Calculated properties

crystal & system & theory & remark & energy barrier relative to the adsorbed reactants [eV] & ΔETS (vs. separated reactants) [eV] & reverse barrier height measured from the adsorbed product state [eV] & overall barrier for reaction and desorption, taken as the largest uphill energy difference from any earlier to any later state [eV] \\
\hline
α-cristobalite SiO2(101) with 4.9 single silanols per nm² & reaction O-Zr(NMe2)(OH)2* + H2O → O-Zr(OH)3* + HNMe2 (co-reactant's ligand exchange; following O-H* + Zr(NMe2)4 → O-Zr(NMe2)3* + HNMe2 and then O-Zr(NMe2)3* + H2O → O-Zr(NMe2)2(OH)* + HNMe2 and then O-Zr(NMe2)2(OH)* + H2O → O-Zr(NMe2)(OH)2* + HNMe2; the grafted Zr is bonded to one O and one OH of the surface), 1.63 nm² cell & rev-vdW-DF2//r²SCAN+rVV10 & r2SCAN+rVV10 missed its lab check on barriers & 0.36 & -0.46 & 1.03 & 0.97 \\